Crystal, Symmetry, Case, Functional, Remark, Isotropic ¹¹⁹Sn hyperfine coupling a [MHz], Axial ¹¹⁹Sn hyperfine coupling b (A∥ = a + 2b) [MHz]
rutile SnO2, P4_2/mnm, "O-site N, charge +3, spin 1, about C1 symmetry, nucleus: Sn with 6 O at 1.98 to 2.31 Å, 2.99 Å from the atom with the most spin", DD-PBE0 on HSE06 geometries, this charge is never the stable one; the isotropic part lacks core polarization, -68.9, -8.91